tungsten disulphide (WS₂) (space group P6₃/mmc, #194), 2H structure, tensile strain applied along [21̄1̄0], other strain components free to relax by r2SCAN+rVV10 (remark: the structure may change to another form before the highest stress) -> gap between the layers (at 15.3% tensile strain) 3.056 Å, gap between the layers (at 15.6% tensile strain) 3.053 Å, gap between the layers (at 15.9% tensile strain) 3.048 Å, gap between the layers (at 16.2% tensile strain) 2.988 Å, gap between the layers (at 16.6% tensile strain) 2.987 Å, gap between the layers (at 16.9% tensile strain) 2.954 Å